Calculated properties

According to BEEF-vdW, rhombohedral CuGeAsSe (R3m) has a calculated energy band gap of 0.00 eV.

According to GLLB-SC, monoclinic Y4N2STeSe (Cm) has a calculated energy band gap of 2.38 eV.

According to HSEsol, ThPo2Br2 (C2/m) has a calculated energy band gap of 0.00 eV.

At the HSE06 level, a (010)-oriented surface of monoclinic Ni2AuAgSn4 intermetallic (C2/m) (8.2 Å thin film) shows a calculated energy band gap of 0.00 eV.

At the HSEsol level, a two-dimensional crystal of orthorhombic gallium aluminum sulfide GaAlS3 (Cmc2_1) (1 monolayer) shows a calculated energy band gap of 3.89 eV.

At the HSE06 level, a (100) film of CaLa2Pd (about 11 Å thick (on the ordered crystal's own axes), with Ba for the outermost Ca) shows a calculated energy band gap of 0.00 eV.

At the HSE06 level, a (110)-oriented surface of B2 LuCd (10.2 Å thin film) shows a calculated energy band gap of 0.00 eV.

According to HSE12s, the (100) surface of IrRh2Co4 (C2/m) (12.7 Å film) has a calculated energy band gap of 0.00 eV.

According to mBEEF, trigonal Th2N2Se (P-3m1) has a calculated energy band gap of 1.85 eV.

At the r2SCAN+rVV10 level, trigonal cobalt silver antimonide CoAgSb2 (P-3m1) shows a calculated energy band gap of 0.00 eV.

According to HISS, the (010) surface of ScIn3S6 (P21/m) (5.7 Å film) has a calculated energy band gap of 2.46 eV.

At the HISS level, a (001)-oriented surface of cubic calcium titanium fluoride CaTiF6 (Fm-3m) (16.5 Å thin film) shows a calculated energy band gap of 7.97 eV.

At the HSEsol+SOC level, a (110)-oriented surface of orthorhombic calcium yttrium selenide CaY2Se4 (Imma) (11.6 Å thin film) shows a calculated energy band gap of 2.33 eV.

At the HSE06 level, the (010) surface of In2TeMoO8 (Cmmm) (3.5 Å film) (remark: doubtful: the cell's symmetry or starting geometry may have kept it from a lower structure) shows a calculated energy band gap of 0.40 eV.

According to HSE06, the (10-10) surface of Sc2RuAl3 (P63/mmc) (4.6 Å film) has a calculated energy band gap of 0.00 eV.

At the HSE12 level, a (10-11)-oriented surface of rhombohedral Sr4HgPb2 intermetallic (R-3m) (9.6 Å thin film) shows a calculated energy band gap of 0.00 eV.

At the PBEsol level, cubic cesium iridium hydride Cs3IrH6 (Fm-3m) shows a calculated energy band gap of 2.83 eV.

According to PBEsol, rhombohedral Sn2Si7C (R3m) has a calculated energy band gap of 0.00 eV.

According to PBEsol, a (100)-oriented surface of orthorhombic yttrium iridium oxide Y3IrO (Cmcm) (5.5 Å thin film) has a calculated energy band gap of 0.00 eV.

At the HSE06 level, a (010) film of NbPd2 (about 10 Å thick, with Ni for the outermost Pd) shows a calculated energy band gap of 0.00 eV.

According to LDA, the (100) surface of PuOs2Si2 (I4/mmm) (6.1 Å film) has a calculated energy band gap of 0.00 eV.

At the r2SCAN+SOC level, the (100) surface of Sc2Ru3Al (Cmmm) (10.8 Å film) shows a calculated energy band gap of 0.00 eV.

According to HSE06, a (10-10)-cut slab of Sc3Ga intermetallic (thickness ~11 Å, Mg replacing the outermost Sc atoms) has a calculated energy band gap of 0.00 eV.

According to PBEsol, Nb4V2C3 (P31m) has a calculated energy band gap of 0.00 eV.